Calculations on InAl3O6 (R3, #146) with HSE06@PBE yield a theoretical minimum direct energy gap of 5.553 eV.